Computed values

With r2SCAN, we obtain for Co on Al's site at the threading screw (c-type) dislocation in AlN in P6₃mc (b = [0001], line direction [0001], lowest-energy core found, one defect every 10.0 Å along the line) (remark: this method missed its lab check in Si) a dislocation binding energy for a Fermi level 1.18 eV above the valence band maximum, positive if attractive of 2.47 eV and a dislocation binding energy for a Fermi level 3.33 eV above the valence band maximum, positive if attractive of 2.25 eV.
With PBEsol, we obtain for Zn on Al's site at the 1/2⟨110⟩ 60° dislocation in Al in Fm-3m (1/2⟨110⟩(111) slip system, dislocation line along ⟨110⟩, one defect every 8.5 Å along the dislocation) (remark: the same calculation in r2SCAN missed its lab check) a defect–dislocation binding energy, positive for attraction of 0.08 eV.
With dielectric-dependent r²SCAN hybrid on r²SCAN geometries, we obtain for Cd on Al's site at the Al core of the 30° Shockley partial in AlSb in F-43m (Burgers vector 1/6⟨112⟩, line along ⟨110⟩, glide plane (111), core structure: glide set, with its core atoms paired along the line, one defect per 17.5 Å of line) (remark: the same calculation in r2SCAN missed its lab check in Si; includes the potential of a charged line, which depends on the cell) a binding energy to the dislocation in charge state -1 (positive = attractive) of 0.11 eV.
Calculations on F on N's site at the threading mixed (a+c) dislocation in GaN in P6₃mc (b = 1/3⟨11-23⟩, line direction [0001], slip plane (1-100), lowest-energy core found, one defect every 10.4 Å along the line) with r2SCAN (remark: this method missed its lab check in Si; may not be converged with the cell's size) yield a binding energy to the dislocation in charge state +2 (positive = attractive) of 2.57 eV, a binding energy to the dislocation in charge state +1 (positive = attractive) of 3.50 eV and a binding energy to the dislocation in charge state 0 (positive = attractive) of 4.21 eV.
Calculations on Mg on Si's site at the perfect 60° dislocation in Si in Fd-3m (Burgers vector 1/2⟨110⟩, line along ⟨110⟩, glide plane (111), core structure: glide set, with a 5/7 ring and its core atoms paired along the line, one defect per 15.4 Å of line) with r2SCAN (remark: this method missed its lab check) yield a dislocation binding energy for a Fermi level 0.21 eV above the valence band maximum, positive if attractive of 1.85 eV and a dislocation binding energy for a Fermi level 0.34 eV above the valence band maximum, positive if attractive of 1.79 eV.
Calculations on interstitial Ge at the perfect screw dislocation in Ge in Fd-3m (Burgers vector 1/2⟨110⟩, line along ⟨110⟩, core structure: glide set, reconstructed with a double period, one defect per 16.1 Å of line) with HSE06 on r²SCAN geometries (remark: the same calculation in r2SCAN missed its lab check in Si; an electronic state is unsure; the clean core has a lower form) yield a binding energy to the dislocation in charge state 0 (positive = attractive) of 2.49 eV.
Calculations on Cd on B's site at the As core of the 90° Shockley partial in BAs in F-43m (Burgers vector 1/6⟨112⟩, line along ⟨110⟩, glide plane (111), core structure: glide set, with the double-period reconstruction, one defect per 13.5 Å of line) with HSE06 on r²SCAN geometries (remark: the same calculation in r2SCAN missed its lab check in Si; includes the potential of a charged line, which depends on the cell) yield a dislocation binding energy for a Fermi level 0.13 eV above the valence band maximum, positive if attractive of 2.37 eV and a dislocation binding energy for a Fermi level 0.89 eV above the valence band maximum, positive if attractive of 2.49 eV.
With HSE06 on r²SCAN geometries, we obtain for O on As's site at the Al core of the 90° Shockley partial in AlAs in F-43m (Burgers vector 1/6⟨112⟩, line along ⟨110⟩, glide plane (111), core structure: glide set, with the double-period reconstruction, one defect per 16.1 Å of line) (remark: the same calculation in r2SCAN missed its lab check in Si; includes the potential of a charged line, which depends on the cell) a binding energy to the dislocation in charge state +1 (positive = attractive) of 1.49 eV.